1. ReFeTh2B8 (No. 38): SCAN magnetic moment 0.21 μ_B/atom
2. (001)-oriented fcc Co surface, 19.0 Å thick film: DFT (PBEsol) magnetic moment 1.67 μ_B/atom
3. (110)-oriented Al4PtCoRu2 surface (No. 123), 4.2 Å thick film: DFT (r2SCAN) magnetic moment 0.18 μ_B/atom
4. SnRuSr2O6 (No. 87): hybrid DFT (HSE06) (remark: not the ground state) magnetic moment 0.20 μ_B/atom
5. Pt2VSe6 (No. 12), two-dimensional structure, 2L: r2SCAN+rVV10 (remark: doubtful: the cells may differ in a second way, such as a distortion that only some of them made, so their differences needn't come from the stated change) magnetic moment 0.11 μ_B/atom
6. PdCoFe (No. 156): DFT (PBE) magnetic moment 1.57 μ_B/atom
7. NiBr2 (No. 166): r2SCAN+rVV10 magnetic moment 0.67 μ_B/atom
8. Gd2O3, slab model of the (0001) surface, thickness of about 12 Å, with substitution of the outermost O by S: WC magnetic moment 2.80 μ_B/atom
9. ZnGeFe4O8 (No. 216): PW91 magnetic moment 1.29 μ_B/atom
10. CoFe4 (No. 139): r2SCAN+rVV10 magnetic moment 2.45 μ_B/atom
11. FeSb (P63/mmc), (11-20) surface, 6.0 Å film: DFT (PBE) magnetic moment 1.00 μ_B/atom
12. (10-10)-oriented PtNi surface (No. 166), 4.6 Å thick film: DFT (PBEsol) magnetic moment 0.56 μ_B/atom
13. NiO, slab model of the (001) surface, ~8 Å thick: WC (remark: not the ground state) magnetic moment 0.49 μ_B/atom
14. CoNiCu (Imm2), (100) surface, 6.2 Å film: DFT (PBEsol) magnetic moment 0.80 μ_B/atom
15. (001)-oriented FeKSe2 surface (No. 15), 5.2 Å thick film: DFT-LDA (remark: not the ground state) magnetic moment 0.70 μ_B/atom
16. NiFe4, slab model of the (100) surface, ~12 Å thick ({211} of the parent cubic lattice), outermost Fe replaced by Mn: DFT (PBEsol) magnetic moment 1.95 μ_B/atom
17. FeSi2 (Fm-3m): DFT (PBE) (remark: doubtful) magnetic moment 0.09 μ_B/atom
18. bcc Fe (Im-3m), (001) surface, 11.2 Å film: AM05 magnetic moment 2.38 μ_B/atom
19. CoFe, (010) film, about 10 Å thick ({110} on the underlying cubic axes), with Ru for the outermost Fe: DFT (PBEsol) magnetic moment 1.83 μ_B/atom
20. (110)-oriented elpasolite CoNaRb2F6 surface, 6.1 Å thick film: hybrid DFT (HSE06) magnetic moment 0.40 μ_B/atom
21. Fe8PbSbAs2 (I4mm): DFT (PBE) magnetic moment 1.49 μ_B/atom
22. Fe2PtCo (Pmmm): DFT (PBE) magnetic moment 1.85 μ_B/atom
23. (11-20)-oriented NiAs-type CrSb surface, 3.9 Å thick film: DFT-LDA magnetic moment 1.50 μ_B/atom
24. (001)-oriented RuCo surface (No. 63), 11.7 Å thick film: optB86b-vdW magnetic moment 0.37 μ_B/atom
25. NiCoFe2 (No. 123): AM05 magnetic moment 2.00 μ_B/atom
26. CrFeRh2 (Pmmm), (110) surface, 4.2 Å film: r2SCAN+rVV10 magnetic moment 1.69 μ_B/atom
27. NiFe (C2/m), (001) surface, 12.8 Å film: vdW-DF-C09 magnetic moment 1.67 μ_B/atom
28. RhCo (R-3m), (10-10) surface, 3.8 Å film: DFT (r2SCAN) magnetic moment 1.66 μ_B/atom
29. ReNa2I3Br3, two-dimensional structure: hybrid DFT (HSE06) magnetic moment 0.33 μ_B/atom
30. AlMnGe, slab model of the (100) surface, thickness of about 10 Å, with substitution of the outermost Mn by Fe: DFT (r2SCAN) magnetic moment 0.80 μ_B/atom
31. EuTe (No. 225): DFT (PBE) magnetic moment 3.50 μ_B/atom
32. (010)-oriented NiCoB surface (No. 46), 4.9 Å thick film: DFT (PBEsol) magnetic moment 0.22 μ_B/atom